Task: estimate the r²SCAN+rVV10 result for As2 Co1 P1 (Immm).
Answer: net spin moment 0.00 μ_B/atom

Task: estimate the PBE result for Mn1 Nb2 O6 (R3).
Answer: net spin moment 0.00 μ_B/atom

Q: What does HSE06 give for Ar2 F6 In1 Y1 (Fm-3m)?
A: The net spin moment is 0.00 μ_B/atom.

Q: What does r²SCAN+rVV10 give for Na1 P1 Rb2 (P6_3/mmc)?
A: The net spin moment is 0.00 μ_B/atom.

Q: What does r²SCAN+rVV10 give for TlAuTe (Pmma)?
A: The net spin moment is 0.00 μ_B/atom.

Q: What does r²SCAN+U give for F11 Fe2 K7 (Cmmm)?
A: The net spin moment is 0.00 μ_B/atom.

Task: estimate the r²SCAN+U+rVV10 result for Br5 Mn1 Ru1 (C2/m).
Answer: net spin moment 0.57 μ_B/atom

Task: estimate the r²SCAN+U result for O7 Ti1 V2 (P2_1/m).
Answer: net spin moment 0.00 μ_B/atom

Q: What does r²SCAN give for Ni1 P1 W1 (P4/nmm)?
A: The net spin moment is 0.00 μ_B/atom.

Task: estimate the r²SCAN result for Ag1 La1 Zn3 (I4mm).
Answer: net spin moment 0.00 μ_B/atom

Q: What does r²SCAN+U give for CsMoF3 (P4/mmm)?
A: The net spin moment is 0.00 μ_B/atom.

Q: What does r²SCAN give for Al6 Ni5 Si4 (I4/mmm)?
A: The net spin moment is 0.00 μ_B/atom.

Task: estimate the r²SCAN result for EuTaWO6 (P4mm).
Answer: net spin moment 0.00 μ_B/atom

Q: What does r²SCAN+rVV10 give for cubic perovskite CsHgCl3?
A: The net spin moment is 0.00 μ_B/atom.

Q: What does r²SCAN+D3 give for Br (Pm-3n)?
A: The net spin moment is 0.29 μ_B/atom.

Task: estimate the r²SCAN+U+rVV10 result for Br5 Fe3 O2 (Pmn2_1).
Answer: net spin moment 0.00 μ_B/atom

Q: What does rev-vdW-DF2 give for Rb2O (R-3m)?
A: The net spin moment is 0.00 μ_B/atom.

Q: What does HSE06+D3 give for rutile PtO2?
A: The net spin moment is 0.00 μ_B/atom.

Q: What does r²SCAN+rVV10 give for Cu(NO3)2 (P-1)?
A: The net spin moment is 0.00 μ_B/atom.

Q: What does r²SCAN give for Li2 Ni1 O8 W2 (P-1)?
A: The net spin moment is 0.00 μ_B/atom.

Q: What does PBE give for Ag2 Te1 (P6_3/m)?
A: The net spin moment is 0.00 μ_B/atom.

Q: What does r²SCAN give for B2 O6 Rb1 Ta1 (R-3c)?
A: The net spin moment is 0.00 μ_B/atom.

Task: estimate the r²SCAN result for Lu2 O12 Sc2 Zr3 (P1).
Answer: net spin moment 0.00 μ_B/atom

Task: estimate the r²SCAN+rVV10 result for Au2 Mo1 Ta5 (P-4m2).
Answer: net spin moment 0.00 μ_B/atom